Calculations on an In atom (bonded to 5 O; 3.71 Å from the defect) at an O vacancy holding one H (charge +1; as H on metal; the missing O was bonded to 1 Ga and 2 Zn; nearest metals Ga at 1.9 Å, Zn at 2.1 Å, Zn at 2.2 Å, Zn at 3.0 Å and Ga at 3.0 Å) in amorphous InGaZnO4 of low density (5.24 g/cm³) with r²SCAN (remark: such values missed their lab check, which had only other elements; a learned potential made the glass; includes a lasting rearrangement of the glass) yield a nuclear quadrupole interaction constant C_Q(¹¹⁵In) of 140 MHz and an EFG tensor asymmetry of 0.67.

Calculations on Fe on Si's site in alpha-quartz SiO2 (P3221) (net spin 3 μB at charge +1 and 4 μB at charge 0) with DD-r2SCAN (remark: the carrier changes its orbital on the way; such barriers missed their lab check, and real ones can be far lower) yield an Eb (Marcus), hole capture, q = 0 of 0.09 eV.

Calculations on the gas-phase ion-pair formation e⁻ + In(NMe2) → In⁺ + NMe2⁻ + e⁻ with r2SCAN-D4//ωB97X-D3(BJ) (remark: not checked against measurements) yield a thermodynamic threshold energy at 0 K of 7.84 eV.

With rev-vdW-DF2, we obtain for Ta in place of one Si atom in the top plane of the Si-terminated CoSi2(111) surface (Ta relaxes off the site) a z(Ta) − z(top atoms of clean surface) of -2.01 Å, a deviation of the tantalum atom from the regular lattice position of 2.01 Å, a Ta–Si nearest-neighbour distance of 2.50 Å, a Ta–Co nearest-neighbour distance of 2.58 Å, a q_Bader(Ta) of 0.96 e and a maximum host-atom displacement of 0.38 Å.

Calculations on Mo substituting for Si at the (112)[1-10] symmetric tilt grain boundary in C11b MoSi2 (substituting for Si 2.8 Å from the boundary plane, one antisite atom per 0.82 nm²) with r²SCAN (remark: not checked against measurements) yield a solute binding energy relative to a substitutional site in bulk MoSi2, negative if bound of -1.33 eV.

With RPBE//r2SCAN+rVV10, we obtain for the reaction GeH4(g) → GeH3* + H* (dissociative adsorption) at two neighbouring rebonded atoms at a step's foot (bare Si and bare Si) on otherwise H-terminated Si(001)-(2×1) with rebonded SB steps (surface cell area 4.73 nm²) (remark: not checked against measurements) a binding energy before reaction (negative if bound) of 0.06 eV and a product energy referenced to the separated reactants, at the energetically preferred site found of -2.21 eV.

Calculations on the band of the Si-C stretch of CH2 bonded to C and Si (mixed with the skeletal bend at Si bonded to C, two Cl and N; 2 modes per cell) at the reacting site after the step N-H* + Si(nPr)Cl3 → N-Si(nPr)Cl2* + HCl on β-Si3N4(0001) surface terminated with 6.0 NH2 and 6.0 NH per nm² (1.5 nm² supercell) with rev-vdW-DF2 (remark: the product may have lower forms) yield an average interatomic distance in the bonds that stretch of 1.865 Å.

Calculations on one impact of a neutral 25 eV Ar atom on chlorinated monoclinic HfO2(-111), with 2.3 terminal Cl and 6.9 bridging Cl per nm² (incident along the normal, aimed at a point 0.1 Å from the highest Hf atom, on a line that passes 0.10 Å from Hf at the top and 1.27 Å from O 1.5 Å below the top, slab at 0 K, depths below the host's highest atom, negative above it) with r2SCAN molecular dynamics (remark: one trajectory, not a mean) yield a depth coordinate of the projectile at time 36.7 fs of -1.54 Å, a depth coordinate of the projectile at time 48.8 fs of -2.06 Å, a depth coordinate of the projectile at time 58.9 fs of -2.68 Å, a depth coordinate of the projectile at time 68.7 fs of -3.31 Å, a depth coordinate of the projectile at time 88.2 fs of -4.57 Å and a depth coordinate of the projectile at time 98 fs of -5.20 Å.

With HSE, we obtain for a F_i center in 3C-SiC (net charge +1 e) (remark: from a small supercell, whose images affect the defect strongly; rough, as an atom is too loosely held to be harmonic) a smallest eigenvalue of the on-site force-constant matrix of F of 1.6 eV/Å², an on-site force constant of F along the intermediate principal axis of 6.3 eV/Å² and a F self-force constant along the stiffest principal axis of 45.5 eV/Å².

Calculations on single Nb atom on freestanding pristine monolayer WS2 in the 1H phase with rev-vdW-DF2 on r2SCAN+rVV10 geometries (remark: the same calculation in r2SCAN+rVV10 missed its lab check) yield a transition-state energy relative to the isolated atom, for passage through the sheet of 0.37 eV.

With rev-vdW-DF2, we obtain for CH4* on Si-terminated NbSi2(10-12) an intra-adsorbate C–H bond length of 1.10 Å.

With scalar-relativistic ωB97M-V, we obtain for a single gas-phase pair of neutral Al and Ca atoms (lowest state found, classical two-body scattering using the repulsive portion of V(R), COM collision energy) (remark: not checked against measurements) an elastic momentum-transfer cross section Qm at 100 eV of 3.36 Å², an elastic momentum-transfer cross section Qm at 300 eV of 1.75 Å², an elastic momentum-transfer cross section Qm at 1000 eV of 0.757 Å² and an elastic momentum-transfer cross section Qm at 3000 eV of 0.325 Å².

With GGA-PBEsol, we obtain for LuNi2Si2 (No. 139) (remark: not checked against measurements) an areal ballistic conductance for transport normal to the (001) plane of 0.905 ×10¹⁵ S/m², an areal ballistic conductance for transport normal to the (100) plane of 0.714 ×10¹⁵ S/m², an areal ballistic conductance for transport normal to the (110) plane of 0.680 ×10¹⁵ S/m², an areal ballistic conductance for transport normal to the (101) plane of 0.759 ×10¹⁵ S/m², an areal ballistic conductance for transport normal to the (111) plane of 0.710 ×10¹⁵ S/m² and an average Sharvin conductance per unit area over all plane orientations of 0.789 ×10¹⁵ S/m².

Calculations on ZrO2:Y,Gd (P21/c monoclinic), Y on 6.25% and Gd on 6.25% of cation sites, compensating vacancies on 3.12% of O sites (0 GPa, Zr28Y2Gd2O62 quasirandom supercell, single configuration) with HSE (remark: not checked against measurements; 4f levels left out) yield a calculated band-gap energy (counting any defect levels) of 5.16 eV.

With rev-vdW-DF2, we obtain for CH3C(C)CHC(CH)CH3 adsorbed on the Ru(0001) surface a shortest C–Ru bond length between adsorbate and surface of 1.98 Å, a shortest H–Ru bond length between adsorbate and surface of 1.94 Å, a longest carbon-carbon bond length in the adsorbate of 1.51 Å and an intra-adsorbate C–H bond length of 1.17 Å.

With r2SCAN on r2SCAN+rVV10 geometries, we obtain for a C atom (bonded to 3 H and C; one of 3 alike) of intact adsorbed GaEt3 on clean Mo(110) surface (adsorbed at an areal density of 0.89/nm²) (remark: at best metastable, as a reacted form is lower) a C Bader charge (ground state) of 0.00 e, an atoms-in-molecules (AIM) charge on C with the core vacancy present and its charge counted of -1.11 e and a ΔN_Bader of the adsorbate (core-hole state minus ground state, overestimates charge transfer) of 0.50.

Calculations on Si on W's site in 2H-WS2 (P63/mmc) with DD-RSH-CAM yield a r_min(Si–S), charge state q = 0 of 2.20 Å, an off-center distance of the Si dopant, charge state 0 of 0.54 Å, a r_min(Si–S), charge state q = -1 of 2.30 Å, an off-center distance of the Si dopant, charge state -1 of 0.04 Å, a r_min(Si–S), charge state q = -2 of 2.30 Å and an off-center distance of the Si dopant, charge state -2 of 0.02 Å.

With HSE, we obtain for a Cl_i center in AlSb (No. 216) (μi = μi(pure element) for every species) (remark: a lower state may be missing; not checked against measurements) an E_form (EF at midgap) of 0.26 eV, a preferred defect charge q with the electron chemical potential at mid-gap of -1 e and a ΔEf(q = -1) with the Fermi energy at the VBM of 1.14 eV.

Calculations on electron-attachment-induced CO loss from gas-phase BH(CO) giving BH⁻ with ωB97M-V//ωB97X-D3(BJ) (remark: not checked against measurements) yield a thermodynamic threshold energy at 0 K of 1.79 eV.

Calculations on polar orthorhombic (Pca21) Hf0.5Zr0.5O2 with Co on 6.25% of the cation sites and compensating vacancies on 3.12% of the O sites (mechanically free, single Hf15Zr15Co2O62 SQS, monodomain, long axis as 1, polarization as 3, sign of P taken from the fluorite reference) with HSE (remark: not checked against measurements) yield an elastic stiffness C11 of 340 GPa, an elastic stiffness C22 of 386 GPa, an elastic stiffness C33 of 396 GPa, an elastic stiffness C23 of 130 GPa, an elastic stiffness C13 of 104 GPa and an elastic stiffness C12 of 133 GPa.

With r2SCAN ΔSCF on HSE06 geometries, we obtain for a Ga atom (bonded to 4 O at 1.79 to 1.95 Å; 2.2 Å from the defect's centre; 0.4 Å into the amorphous InGa3Zn2O8 from the interface) at an O vacancy with added 2 H (charge +4; 1.1 Å into the amorphous Al2O3 from the interface) in a stack of amorphous InGa3Zn2O8 capped with amorphous Al2O3 (remark: atoms' shifts narrowly missed their lab check; one small model of the interface; includes a wider rearrangement of the stack; atoms move off their sites; the passivant doesn't stay bonded at the defect) a change in the same atom's Ga 2p binding energy on introducing the defect of 0.97 eV.

With LAK on r2SCAN geometries, we obtain for an O atom (bonded to 1 In, 1 Ga and 1 Zn; 3.23 Å from the defect) at an O vacancy holding one H (charge -1; as H on metal; the missing O was bonded to 1 In, 1 Ga and 2 Zn; nearest metals Zn at 1.6 Å, In at 2.0 Å, In at 2.2 Å, Zn at 2.3 Å and Ga at 3.0 Å) in amorphous multicomponent oxide with In, Ga and Zn cations in a mole ratio of 4:2:3 (remark: such values missed their lab check; a learned potential made the glass; it may ionize in a larger cell; metals trap two of the electrons, and in HSE06 such forms are almost never as stable as charge +1) a C_Q (e²qQ/h) of ¹⁷O of 5.47 MHz.

With optB88-vdW//rev-vdW-DF2, we obtain for OCHNCHCO adsorbed on the Cu(111) surface (remark: the same calculation in rev-vdW-DF2 missed its lab check) a ΔE_form (ref. H2O(g), CH4(g), NH3(g), H2(g)) of 5.50 eV.

Calculations on the dissociative ionization channel e⁻ + Cu(O2CH) → O2CH⁺ + Cu + 2e⁻ (gas phase, rearranged cation) with B2GP-PLYP-D3(BJ)//ωB97X-D3(BJ) (remark: not checked against measurements) yield a thermodynamic threshold energy at 0 K of 11.05 eV.